r2SCAN meta-GGA gives monoclinic magnesium tantalum nitride (Mg2TaN3) (C2/c) a formation energy per atom of -1.32 eV/atom.
BEEF-vdW gives trigonal lithium platinum aluminum silicide (Li12Pt9Al26Si) (P-3m1) a formation energy per atom of -0.58 eV/atom.
r2SCAN meta-GGA gives monoclinic tantalum vanadium sulfide (Ta5V16S40) (P2/m) a formation energy per atom of -1.12 eV/atom.
vdW-DF-cx gives trigonal TcBi3SrLi2O13 (P-3) a formation energy per atom of -1.47 eV/atom.
r2SCAN meta-GGA predicts that cubic palladium zinc silicide (Pd2ZnSi) (Fm-3m) has a formation energy per atom of -0.45 eV/atom.
r2SCAN meta-GGA predicts that beta''-alumina-type Al10NiNa2O17 has a formation energy per atom of -3.02 eV/atom.
r²SCAN+rVV10 predicts that tetragonal yttrium sulfide (YS) (P4mm) has a formation energy per atom of -2.26 eV/atom.
r²SCAN+rVV10 gives monoclinic magnesium gallium selenide (MgGa2Se4) (C2/m) a formation energy per atom of -0.87 eV/atom.
r2SCAN meta-GGA predicts that zircon VGdO4 has a formation energy per atom of -3.25 eV/atom.
r2SCAN meta-GGA predicts that rhombohedral ZrSc2CsSbTe3 (R3m) has a formation energy per atom of -1.25 eV/atom.
HSE06 hybrid DFT predicts that TlAgV2O4(PO4)2 (P-1) has a formation energy per atom of -1.92 eV/atom.
r2SCAN meta-GGA predicts that trigonal Sr3Ga3Ge2TaO14 (P321) has a formation energy per atom of -2.59 eV/atom.
r²SCAN+U+rVV10 predicts that Na2Cu(SO4)2 (P-1) has a formation energy per atom of -1.72 eV/atom.
r²SCAN+rVV10 predicts that Mg7Hg8ReSe8S8 (R3m) has a formation energy per atom of -0.69 eV/atom.
HSE06+D3 predicts that orthorhombic CaCs2GeTe2Se2 (Fmm2) has a formation energy per atom of -1.15 eV/atom.
r2SCAN meta-GGA gives orthorhombic bismuth zinc tungsten oxide (Bi4ZnW3O16) (Ccc2) a formation energy per atom of -1.90 eV/atom.